DFT results

crystal & case & theory & remark & surface reaction energy ΔE, each adsorbate in its own cell [eV] \\
\hline
the reaction Ru(cymene)(tmm)* + O* → Ru(cyclo[C(C(CH3)2)CHCHC(CH3)CHCH])(tmm)* + OH* on Ru(0001) & cymene: p-cymene, tmm: trimethylenemethane & optB88-vdW//rev-vdW-DF2 & this method puts whole depositions too far uphill & -2.20 \\